Computed values

According to r2SCAN, the (010) face of Ga2IrSr2 (C2/m, #12) (t_film = 8.7 Å) has a density of states within about 0.2 eV of the Fermi level of 0.703 states/eV per atom.
According to MN15, ZrZnAgCuSe4 (C2, #5) has a theoretical band gap of 3.41 eV.
At the HSE06 level, Cd2Si2Sb3As (C2, #5) shows a shear modulus (Hill average) of 28.76 GPa, a Young's modulus (Hill average) of 73.59 GPa, an energy of mixing from CdSiAs2 and CdSiSb2 in the I-42d structure of 12.80 meV/atom, a Poisson's ratio (Hill average) of 0.279, a longitudinal speed of sound in a polycrystal of 4.231 km/s and a transverse speed of sound in a polycrystal of 2.341 km/s.
According to r2SCAN+SOC, the (11-20) face of Mo3V2Nb4 (P-3m1, #164) (t_film = 6.7 Å) has a surface energy of 2.66 J/m².
At the LDA level, the (010) face of Sc2Ge2Se5 (Cm, #8) (t_film = 5.5 Å) shows an ionization potential of 5.38 eV.
According to v2-sregTM, Ga6MoHf (P4/mmm, #123) has a density of states within about 0.4 eV of the Fermi level of 0.406 states/eV per atom.
According to PET-MAD-S 1.6 (machine-learned potential), the (11-20) surface of IrSb (P63/mmc) (10.0 Å film) has a surface energy of 1.26 J/m².
At the PBEsol level, the (11-20) face of AlGa3As3Sb (R3m, #160) (t_film = 4.1 Å) shows a surface energy of 0.53 J/m².
According to WC, the (100) face of AlCu2Ni (I-4m2, #119) (t_film = 5.4 Å) (remark: doubtful: it includes the strain energy of another functional's geometry) has a surface energy of 1.93 J/m².
According to r2SCAN, Ga substituting for Cu in ilmenite-type CuVO3 (R-3) (1 in 8) has a net spin moment of the cell of 2.001 μB and a largest spin moment on one atom of 0.703 μB.
According to r2SCAN+SOC, the (10-10) face of Rh3ZrY2 (P-3m1, #164) (t_film = 12.2 Å) has a density of states within about 0.2 eV of the Fermi level of 0.565 states/eV per atom.
According to vdW-DF2, GaAlSi2O6 (P31m, #157) (remark: doubtful: it includes the strain energy of another functional's geometry) has an energy of mixing from GaSiO3 and AlSiO3 in the P-31m structure of -25.94 meV/atom.
At the HSE06+D3(BJ) level, a neutral Ta-on-Hf antisite (next to 2 Se and 4 Te) in Hf2TaSe3Te3 (Cm) (27-atom cell) shows a density of states within about 0.4 eV of the Fermi level of 0.283 states/eV per atom.
According to HSE06, the (100) face of manganese monoboride (Cmcm, #63) (t_film = 8.7 Å) has a net magnetic moment of 1.52 μB per atom.
According to SOGGA, the (10-10) face of InAuSc (P6_3/mmc, #194) (t_film = 16.5 Å) has a work function of 3.12 eV.
According to LDA, an isolated sheet of Bi2Sb2STe5 (Cm, #8) (layer number N = 1) has a hole mass (harmonic mean over directions) of 0.416 m_e.
According to PBEsol, neutral Zr_i in ZrHf3Mg3 (P6_3/m, #176) (vs. pure elements, 28 atoms/cell) has a formation energy of 2.59 eV.
At the BLYP level, La_Ca in Ga4Ca (I4/mmm, #139) (1 out of 9) shows a density of states within about 0.4 eV of the Fermi level of 0.246 states/eV per atom.
According to WC, Au_V in vanadium monoselenide (Cmcm, #63) (1 out of 16) (remark: doubtful: the moment doesn't fit the electron count, so bands are partly filled on this k-mesh) has a net spin moment of the cell of 2.95 μB and a largest spin moment on one atom of 2.226 μB.
According to r2SCAN, Cd substituting for Pd (site 2 of 2) in NaPd3Ge2 (Imma) (1 in 18) has a substitution energy of 1.71 eV.
According to HSE06, neutral V_Li in MnLi2I5 (Cm, #8) (32 atoms per supercell) has a theoretical widest gap near the Fermi level of 1.889 eV, a net spin moment of the cell of 15 μB and a largest spin moment on one atom of 4.258 μB.
At the MACE-MPA-0 (machine-learned potential) level, the (001) surface of CrAl12 (Im-3) (11.2 Å film) shows a surface energy of 1.15 J/m².
According to PBEsol+DMFT, the (10-10) face of GaNi4Zr2Sb (P-3m1, #164) (t_film = 3.6 Å) has a largest lasting moment of a d shell in the paramagnet of 0.092 μB, a largest instantaneous moment of a d shell of 1.011 μB and a mass enhancement of the quasiparticles of 1.244.
At the LDA level, F substituting for C (site 2 of 2) in Ti4C3S (P63/mmc) (16.7% F) shows a density of states within about 0.4 eV of the Fermi level of 0.429 states/eV per atom.